tetragonal indium bismuthide (InBi) in P4/nmm; r2SCAN meta-GGA; λ 0.52; Σλ_ν/λ for the three lowest phonon branches (ν = 1–3) 48 %; superconducting transition temperature 0.42 K; T_c (anisotropic) 0.47 K; McMillan T_c 0.52 K; Allen–Dynes T_c 0.53 K
orthorhombic NiTm2BaO5 in Immm; r²SCAN+U; average phonon frequency of the Ba atoms 99 cm^-1; average phonon frequency of the Tm atoms 142 cm^-1; average phonon frequency of the Ni atoms 240 cm^-1; average phonon frequency of the O atoms 386 cm^-1
tetragonal Zr2N in I41/amd; r2SCAN meta-GGA; unscreened plasma frequency 3.3 eV; Fermi-surface rms of the electron group velocity 0.38 ×10⁶ m/s; density of states at the Fermi level for both spins 0.45 per eV per atom; λ 0.48; λ_tr 0.52; phonon energy at 50% of the integrated transport EPC strength λ_tr 21 meV
tetragonal Ag2Sc in I4/mmm; r2SCAN meta-GGA; vibrational free energy F_vib at T = 50 K 24 meV/atom; vibrational free energy F_vib at T = 100 K 19 meV/atom; vibrational free energy F_vib at T = 200 K -4 meV/atom; vibrational free energy F_vib at T = 298 K -39 meV/atom; vibrational free energy F_vib at T = 600 K -189 meV/atom; vibrational free energy F_vib at T = 1000 K -448 meV/atom
K2Be(C2O4)2 in Pnma; r2SCAN meta-GGA; rms atomic displacement of potassium per Cartesian direction at 298 K 0.140 Å; rms atomic displacement of beryllium per Cartesian direction at 298 K 0.124 Å; rms atomic displacement of carbon per Cartesian direction at 298 K 0.125 Å; rms atomic displacement of oxygen per Cartesian direction at 298 K 0.146 Å
orthorhombic barium monogermanide (BaGe) in Cmcm; r²SCAN + spin-orbit coupling (remark: The undoped crystal's own electrons and holes change the coefficient by 10 μV/K or more up to 10²⁰ per cm³ at 300 K, up to 10²¹ at 600 K and up to 10²¹ at 900 K, and the second set's often at heavier doping and lower temperature too. Those values, of which some even have their sign reversed, hang on the overlap, and on giving electrons and holes the same relaxation time. r2SCAN can close a real gap. HSE06 gives these bands no gap); undoped electrical conductivity over relaxation time along the c axis at room temperature 130 ×10¹⁸ per Ω m s; undoped electrical conductivity over relaxation time along the c axis at 600 K 140 ×10¹⁸ per Ω m s; undoped electrical conductivity over relaxation time along the c axis at 900 K 140 ×10¹⁸ per Ω m s
hexagonal zirconium disulfide (ZrS2) in P63mc; HSE06 + spin-orbit coupling; intrinsic a-axis conductivity per unit relaxation time (σ_a/τ) at T = 900 K 0.00045 ×10¹⁸ per Ω m s; undoped electrical conductivity over relaxation time along the c axis at 900 K 0.00036 ×10¹⁸ per Ω m s
Cu3VTeS3 in R3m; r2SCAN meta-GGA; mean onsite force constant of the copper atoms 92 N/m; mean onsite force constant of the vanadium atoms 333 N/m; mean onsite force constant of the tellurium atoms 141 N/m; mean onsite force constant of the sulfur atoms 170 N/m
tetragonal La2NTeF in I-4m2; r2SCAN meta-GGA; Δa/a_0 in percent at a ΔV/V_0 of 1% 0.28; per cent change in c-axis length for a unit-cell volume change of 1 per cent 0.45
orthorhombic PtOF2 in Pca21; r²SCAN and r²SCAN+rVV10; highest infrared-active longitudinal optical mode frequency 717 cm^-1
monoclinic barium orthogermanate (Ba2GeO4) in P21/c; r2SCAN meta-GGA; root mean square displacement (RMSD) of Ba along the crystallographic a axis at 298 K 0.107 Å; root-mean-square displacement of barium atoms along b at 298 K 0.084 Å; rms thermal displacement of Ba atoms parallel to c at 298 K 0.101 Å; root mean square displacement (RMSD) of Ge along the crystallographic a axis at 298 K 0.080 Å; root-mean-square displacement of germanium atoms along b at 298 K 0.072 Å; rms thermal displacement of Ge atoms parallel to c at 298 K 0.079 Å
orthorhombic CaSr2O3 in Fddd, T = 300 K; r2SCAN meta-GGA; median mean free path of heat carriers 79 nm; thermal-conductivity-weighted median phonon group velocity 3.5 km/s; median lifetime of heat-carrying phonons 21 ps
monoclinic Ta3LaO9 in C2/m, electrons in the conduction band; HSE06 + spin-orbit coupling; Seebeck coefficient at 600 K and a carrier concentration of 1e+18 cm⁻³ -586 μV K⁻¹; Seebeck coefficient at 600 K and a carrier concentration of 1e+19 cm⁻³ -389 μV K⁻¹; Seebeck coefficient at 600 K and a carrier concentration of 1e+20 cm⁻³ -202 μV K⁻¹; Seebeck coefficient at 600 K and a carrier concentration of 1e+21 cm⁻³ -53 μV K⁻¹
hexagonal Mo3InSe3 in P63/m, valence-band holes; r²SCAN + spin-orbit coupling (remark: The undoped crystal's own electrons and holes change the coefficient by 10 μV/K or more up to 10²⁰ per cm³ at 300 K, up to 10²⁰ at 600 K and up to 10²⁰ at 900 K, and the second set's often at heavier doping and lower temperature too. Those values, of which some even have their sign reversed, hang on the overlap, and on giving electrons and holes the same relaxation time. r2SCAN can close a real gap. HSE06 gives these bands no gap); Seebeck coefficient at 900 K and a carrier concentration of 1e+18 cm⁻³ -3 μV K⁻¹; Seebeck coefficient at 900 K and a carrier concentration of 1e+19 cm⁻³ -3 μV K⁻¹; Seebeck coefficient at 900 K and a carrier concentration of 1e+20 cm⁻³ -5 μV K⁻¹; Seebeck coefficient at 900 K and a carrier concentration of 1e+21 cm⁻³ -18 μV K⁻¹
rhombohedral Mg2SeS in R-3m, valence-band holes; r²SCAN + spin-orbit coupling; Seebeck coefficient at 600 K and a carrier concentration of 1e+18 cm⁻³ 604 μV K⁻¹; Seebeck coefficient at 600 K and a carrier concentration of 1e+19 cm⁻³ 407 μV K⁻¹; Seebeck coefficient at 600 K and a carrier concentration of 1e+20 cm⁻³ 224 μV K⁻¹; Seebeck coefficient at 600 K and a carrier concentration of 1e+21 cm⁻³ 97 μV K⁻¹
orthorhombic NiEr2BaO5 in Immm; r²SCAN+U (remark: without LO-TO splitting); highest Γ-point phonon frequency 796 cm^-1
VNiP in Pnma; r2SCAN meta-GGA; mean onsite force constant of the vanadium atoms 163 N/m; mean onsite force constant of the nickel atoms 175 N/m; mean onsite force constant of the phosphorus atoms 231 N/m
orthorhombic silver selenate (Ag2SeO4) in Fddd; r2SCAN meta-GGA; optical permittivity ε_opt 3.89; ε_ion 5.79; index of refraction (n) 1.97; birefringence Δn 0.039; below-gap reflectance 0.107; electronic polarizability 12.1 Å³ per formula unit
hexagonal Zn2Ta in P63/mmc; r2SCAN meta-GGA; average linear thermal expansion coefficient at room temperature 10.3 ×10⁻⁶ K⁻¹; linear thermal expansivity α averaged over the range 300–1000 K 10.8 ×10⁻⁶ K⁻¹; coefficient of thermal expansion at room temperature in the full quasiharmonic approximation 10.8 ×10⁻⁶ K⁻¹; thermal expansivity due to electrons 0.1 ×10⁻⁶ K⁻¹; mode-averaged Grüneisen parameter ⟨γ⟩ at room temperature 1.87; thermal pressure coefficient at room temperature 5.1 MPa/K
trigonal AlCo2Si2 in P-3m1; r2SCAN meta-GGA; mean coefficient of linear thermal expansion at 100 K 3.7 ×10⁻⁶ K⁻¹; mean coefficient of linear thermal expansion at 200 K 7.8 ×10⁻⁶ K⁻¹; mean coefficient of linear thermal expansion at room temperature 9.3 ×10⁻⁶ K⁻¹; mean coefficient of linear thermal expansion at 400 K 10.0 ×10⁻⁶ K⁻¹; mean coefficient of linear thermal expansion at 500 K 10.3 ×10⁻⁶ K⁻¹; mean coefficient of linear thermal expansion at 700 K 10.7 ×10⁻⁶ K⁻¹
orthorhombic AuK2Sb in Cmcm; r²SCAN+rVV10; pressure shift rate of the highest-frequency vibrational mode 6.4 cm-1/GPa; Grüneisen constant of the highest-frequency vibration 0.70; lowest mode gamma of vibrations at 50 cm-1 or higher -0.2; volumetric elastic modulus 20 GPa
LaAl4 in I4/mmm; r2SCAN meta-GGA; (s11 + s12) at T = 0 K 11.4 1/TPa; s13(0 K) -5.79 1/TPa; s33(0 K) 14.5 1/TPa
cubic aluminum antimonide, T = 600 K; r²SCAN+rVV10; κ_L 23 W/m-K; isotopically pure κ_ph 23 W/m-K; lattice thermal conductivity κ_L for 100 nm grains 9.9 W/m-K; lattice thermal diffusivity 17 mm²/s; volumetric heat capacity at constant volume 1.38 MJ/(m³ K); heat-capacity-weighted relative anharmonic linewidth (% of phonon frequency) 0.62
hexagonal BiAgCa in P63mc, valence-band holes; r²SCAN + spin-orbit coupling (remark: The undoped crystal's own electrons and holes change the coefficient by 10 μV/K or more up to 10²⁰ per cm³ at 300 K, up to 10²⁰ at 600 K and up to 10²⁰ at 900 K, and the second set's often at heavier doping and lower temperature too. Those values, of which some even have their sign reversed, hang on the overlap, and on giving electrons and holes the same relaxation time. r2SCAN can close a real gap. HSE06 gives these bands no gap); Seebeck coefficient at 900 K and a carrier concentration of 1e+18 cm⁻³ -70 μV K⁻¹; Seebeck coefficient at 900 K and a carrier concentration of 1e+19 cm⁻³ -66 μV K⁻¹; Seebeck coefficient at 900 K and a carrier concentration of 1e+20 cm⁻³ -17 μV K⁻¹
trigonal Ga3Sr3Ge2SbO14 in P321; r2SCAN meta-GGA; static ε_r 13
Ba4CaF10 in I4/m; r2SCAN meta-GGA; mean onsite force constant of the barium atoms 123 N/m; mean onsite force constant of the calcium atoms 90 N/m; mean onsite force constant of the fluorine atoms 61 N/m
rhombohedral Bi2Se3 in R-3m; r²SCAN+rVV10; Δa/a_0 in percent at a ΔV/V_0 of 1% 0.16; per cent change in c-axis length for a unit-cell volume change of 1 per cent 0.68
BaVN2 in Cmce, electrons; r²SCAN + spin-orbit coupling (remark: The undoped crystal's own electrons and holes change the coefficient by 10 μV/K or more up to 10¹⁸ per cm³ at 300 K, up to 10²⁰ at 600 K and up to 10²¹ at 900 K, and the second set's often at heavier doping and lower temperature too. Those values hang on the gap, and on giving electrons and holes the same relaxation time. r2SCAN usually makes a gap too narrow); Seebeck coefficient at 600 K and a carrier concentration of 1e+18 cm⁻³ -67 μV K⁻¹; Seebeck coefficient at 600 K and a carrier concentration of 1e+19 cm⁻³ -133 μV K⁻¹; Seebeck coefficient at 600 K and a carrier concentration of 1e+20 cm⁻³ -351 μV K⁻¹; Seebeck coefficient at 600 K and a carrier concentration of 1e+21 cm⁻³ -208 μV K⁻¹
LaSeF in P63/mmc; r2SCAN meta-GGA; rms thermal displacement of La atoms parallel to c at 298 K 0.089 Å; square root of the mean-square displacement (MSD) of La along an axis normal to c at 298 K 0.074 Å; rms thermal displacement of Se atoms parallel to c at 298 K 0.083 Å; square root of the mean-square displacement (MSD) of Se along an axis normal to c at 298 K 0.093 Å; rms thermal displacement of F atoms parallel to c at 298 K 0.116 Å; square root of the mean-square displacement (MSD) of F along an axis normal to c at 298 K 0.088 Å
tetragonal MoZnMg2N4 in I-42m, T = 300 K; r2SCAN meta-GGA; frequency ω at which the normalized cumulative κ_L reaches 50% 76 cm^-1; frequency ω at which the normalized cumulative κ_L reaches 90% 185 cm^-1
trigonal Nb2Mg4O9 in P-3c1; r2SCAN meta-GGA; phonon-induced slope of E_g(T) at room temperature without thermal expansion -0.72 meV/K; explicit (electron-phonon) part of the zero-point shift of E_g -660 meV; electron-phonon renormalization of the band gap at room temperature (fixed lattice) -755 meV
monoclinic Sn2AuAs3 in Cc, valence-band holes; r²SCAN + spin-orbit coupling (remark: The undoped crystal's own electrons and holes change the coefficient by 10 μV/K or more up to 10²⁰ per cm³ at 300 K, up to 10²⁰ at 600 K and up to 10²¹ at 900 K, and the second set's often at heavier doping and lower temperature too. Those values, of which some even have their sign reversed, hang on the overlap, and on giving electrons and holes the same relaxation time. r2SCAN can close a real gap. HSE06 gives these bands no gap); maximum PF/τ at room temperature 4.8 ×10¹⁰ W/(m K² s); maximum PF/τ at 600 K 15 ×10¹⁰ W/(m K² s); maximum PF/τ at 900 K 20 ×10¹⁰ W/(m K² s)